formula	symmetry	system	theory	remark	result
amorphous 3:2:1 indium-gallium-zinc oxide	-	In atom (bonded to 6 O at 2.14 to 2.28 Å), sample 6, generated by quenching, no defect introduced	r2SCAN	such values missed their lab check, which had only other elements; a learned potential made the glass	quadrupole coupling C_Q of ¹¹⁵In 160 MHz; field-gradient asymmetry η 0.69
MnCl₂ bulk	R-3m	etch reaction MnCl2(s) + 2 HCOOH(g) → Mn(HCOO)2(g) + 2 HCl(g)	rev-vdW-DF2//r²SCAN+rVV10	only r2SCAN+rVV10 has a lab check's verdict	overall reaction energy per atom removed 2.33 eV
reaction NiCl2* + Si* → NiCl* + SiCl* on Ni-terminated δ-Ni2Si(100) (axes b < a < c) precovered with 13.4 Si per nm²	-	1.05 nm² of surface per periodic cell	harmonic transition-state theory on optB88-vdW//rev-vdW-DF2	the same calculation in rev-vdW-DF2 missed its lab check on clean surfaces' barriers; the surface itself rearranges; it may split as it lands; the barrier may be too low, as DFT didn't follow the whole path; may be too fast, as any rise to the separated fragments isn't counted	log10 of the forward rate constant in s⁻¹ (200 °C, per site at unit coverages) 10.0; log10 of the forward rate constant in s⁻¹ (300 °C, per site at unit coverages) 10.4; log10 of the forward rate constant in s⁻¹ (400 °C, per site at unit coverages) 10.7
Mo(CH₂CHCH₂)₄* + O* → Mo(CH₂CHCH₂)₃(CH₂CHCH)* + OH* on Mo(110) predosed to 9.1 O per nm²	-	1.75 nm² of surface per periodic cell	r²SCAN+rVV10//rev-vdW-DF2	the same calculation in rev-vdW-DF2 missed its lab check on clean surfaces' barriers	activation barrier from the separately adsorbed reactants 1.51 eV
bare (-111) surface of monoclinic ZrO₂	-	C atom (bonded to 3 F and C) of intact adsorbed CF3COOH, at a coverage of 0.75/nm²	r²SCAN ΔSCF on r²SCAN+rVV10 geometries	not checked against measurements; at best metastable, as a reacted form is lower; a bond of the surface opens	core-level C 1s binding-energy shift (relative to C bonded to 3 F and C in gaseous CF3COOH) -2.22 eV; initial-state part of the C 1s shift (relative to C bonded to 3 F and C in gaseous CF3COOH) -0.90 eV; final-state (screening) part of the C 1s shift (relative to C bonded to 3 F and C in gaseous CF3COOH) -1.32 eV
hafnium interstitial in amorphous HfO₂	-	total charge +4, E_F halfway between the band edges, sample mean over cells with the metal at each cell's lowest-energy site	PBEsol on r²SCAN geometries	not checked against measurements; a learned potential made the glass; the glass settled further in some cells	solution energy (against bulk Hf) -4.36 eV; solution energy (against a free Hf atom) -11.42 eV
Si₃H₈ adsorbed on the Cl-precovered (8.0 nm⁻²), Si-terminated (112) surface of tetragonal WSi₂	-	1.24 nm² of surface per periodic cell	rev-vdW-DF2	the surface itself rearranges; the layer rearranges into a lower form than its reference; the layer has a lower arrangement that the search missed; may include a further rebuilding of the surface	longest Si-H bond length within the adsorbate 1.50 Å; Si-Si bond length within the adsorbate 2.35 Å
monoclinic P21/c HfO₂ with 6.25% cation-site Gd doping and 1.56% of O sites vacant for charge compensation	-	polar-phase (111) in-plane lattice, ε_∥ = +3%, this phase in its lowest-energy epitaxial orientation, single quasirandom Hf₃₀Gd₂O₆₃ supercell	PBEsol	not checked against measurements	energy relative to the polar Pca21 film -44.4 meV per formula unit